Computed values

DFT (PBEsol) predicts that N impurity at the bcc Mo Σ7 (321)[-111] symmetric tilt GB (A = 0.93 nm² per solute) (remark: the same calculation in r2SCAN missed its lab check) has a lowest segregation energy, referenced to an interstitial site in bulk Mo (negative values favour segregation) of -1.71 eV.
DFT (r2SCAN) gives O at the Mo/α-Al₂O₃ coincidence phase boundary, (110) plane of Mo against the Al-terminated (0001) plane of α-Al₂O₃ (ground-state interstitial site, one solute per 0.77 nm² of interface, 11:4 surface-cell match, rotation angle 7.1°, Al₂O₃ under 2.4% and -3.9% in-plane strain) (remark: not checked against measurements; an idealized interface, with no sites tried inside the Al2O3; the cell's two interfaces act on each other across the thin layer) a segregation energy from interstitial solution in bulk molybdenum (negative when the solute is bound) of -4.06 eV.
DFT (r2SCAN) gives C at the coincidence interface of Mo(110) with TiN(001) (one solute atom per 0.84 nm², matched at 12:10 surface cells, rotated by 26.2°, TiN strained by -1.9% and -4.1%) (remark: not checked against measurements; an idealized interface, with no sites tried inside the TiN) a lowest segregation energy, referenced to an interstitial site in bulk Mo (negative values favour segregation) of -2.68 eV.
DFT (r2SCAN) predicts that oxygen at the coincidence-lattice interface between Mo(110) and the N-terminated (000-1) face of wurtzite-structure AlN (solute occupying an Mo site 1.7 Å from the interface plane, one per 0.84 nm², surface cells matched 6:5, rotated by 19.5°, AlN strained 1.4% and -0.6%) (remark: not checked against measurements; an idealized interface, with no sites tried inside the AlN; a lower, rearranged form isn't counted; the solute relaxes over 1 Å off that site) has a segregation energy from interstitial solution in bulk molybdenum (negative when the solute is bound) of -2.10 eV.
RPBE predicts that C at the Mo(110)/Ti(0001) coincidence interface (one solute atom per 1.05 nm², with Ti strained 1.4% and -0.6% to fit a 15:14 surface-cell match at 0.4° rotation) (remark: not checked against measurements; an idealized interface, with no sites tried inside the Ti; the partner has distorted) has a lowest segregation energy, referenced to an interstitial site in bulk Mo (negative values favour segregation) of -2.42 eV.